A Zn atom (with a share of the trapped electrons; neighbours O at 1.92, 1.96 and 2.01 Å; nearest metal In at 2.63 Å; 2.15 Å from the defect) at an O vacancy holding one H (charge -1; as H on metal; the missing O was bonded to 2 In and 1 Zn; nearest metals In at 1.9 Å, Zn at 2.2 Å, In at 2.2 Å, Ga at 3.3 Å and Ga at 3.6 Å) in InGaZnO4 with an amorphous structure was studied in r²SCAN (remark: a learned potential made the glass; it may ionize in a larger cell; metals trap two of the electrons, and in HSE06 such forms are almost never as stable as charge +1; includes a lasting rearrangement of the glass), where its gain ΔN_s in sphere-integrated s-state occupation, referenced to the same atom in the defect-free system equals 0.07.

Within PBEsol on rescaled r²SCAN geometries, mode I cleavage on (0001) in silicon(IV) oxide [P3121] (low-quartz structure, two oxygen-terminated surfaces formed by separating planes initially 0.54 Å apart) (remark: not checked against measurements) is found to have a sum of the unrelaxed surface energies of the two cleavage faces (γ_1 + γ_2) of 6.56 J m⁻² and a critical stress σ_c for rigid cleavage, estimated at the r²SCAN peak-stress opening of 52.5 GPa.

Within optB88-vdW//rev-vdW-DF2, PF3 adsorbed on Rh(111) with a precoverage of 2.0 CN nm⁻² (supercell area of 1.01 nm²) (remark: the same calculation in rev-vdW-DF2 missed its lab check on clean surfaces) is found to have an adsorption energy E_ads (negative = bound) of -1.79 eV and a shift in adsorption energy vs. the clean surface (positive if weaker) of 0.02 eV.

A Zr atom occupying a Hf lattice site paired with H at an interstitial site (Zr_Hf–H_i) in m-hafnium(IV) oxide (charge -1, C1 symmetry, local vibrational mode: the 3rd highest of 3) was studied in r²SCAN, where its mode kinetic energy fraction on the defect H equals 0.79, its fraction of the mode's kinetic energy on one O atom 2.17 Å from the defect H atom equals 0.09 and its fraction of the mode's kinetic energy on one O atom 2.24 Å from the defect H atom equals 0.07.

Within optB88-vdW//rev-vdW-DF2, the fragmentation of surface-bound Ru(acac)(CO)2 into Ru(CO)2 and acac adsorbates on ruthenium (0001) (acac: acetylacetonate) (remark: this method puts whole depositions too far uphill) is found to have a reaction energy for separately adsorbed reactants and products of 0.19 eV.

Within r²SCAN+rVV10, a C atom (in C10H24MoN3; bonded to N and 3 C; one of 2 alike) of reacted Mo(NtBu)2(NMe2)2 (split into C10H24MoN3 (on Mo) and C2H6N (on Mo)) on bare Mo(110) slab (adsorption density 0.65 nm⁻²) (remark: other products may be lower) is found to have a r(C-N) of 1.50 Å, a smallest bonded C–C distance of 1.52 Å, a d_max(C–C) of 1.53 Å and a height h above the top non-H atom of the adsorbate-free slab of 3.1 Å.

The reaction Si3H8(g) → Si2H5* + SiH3* (dissociative adsorption) at the two atoms of one dimer (bare Si and bare Si) on otherwise hydrogen-terminated Si(001) 2x1 surface (2.36 nm² supercell) was studied in HSE06-D3(BJ)//r²SCAN+rVV10 with a ωB97M-V cluster correction (remark: r2SCAN+rVV10 missed its lab check on barriers; a lower path may exist), where its E_a from the adsorbed state equals 0.81 eV, its relative energy of the transition state (zero = separated reactants) equals 0.04 eV, its backward reaction barrier equals 2.99 eV and its overall kinetic barrier (largest cumulative energy climb between any state and a later one) equals 0.81 eV.

The reaction Ru(EtCp)2 → C14H17Ru* + H* (by C-H scission; Ru(EtCp)2 = bis(ethylcyclopentadienyl)ruthenium) at a full inhibitor layer of acetic acid (bound by AcOH → C2H3O2* + ½ H2; 6.7 per nm²), less one molecule per cell, on Cu(111) (clean surface) (surface cell area 1.48 nm²) was studied in rev-vdW-DF2//r²SCAN+rVV10 (remark: not checked against measurements; an unconfirmed saddle; the inhibitors move aside, over an unknown barrier), where its ΔE_TS (vs. separated reactants) equals 1.32 eV, its activation barrier relative to the adsorbed state equals 1.91 eV and its inhibitor-induced shift in transition-state energy (inhibited minus uninhibited surface, each at its best site) equals 0.98 eV.